| compound | symmetry | functional | result |
|---|---|---|---|
| double perovskite Ca2ScNbO6 | - | DFT-r2SCAN | static dielectric constant 36 |
| CsPtAg | P4/mmm | DFT-r2SCAN | heat of formation 0.6 eV per atom |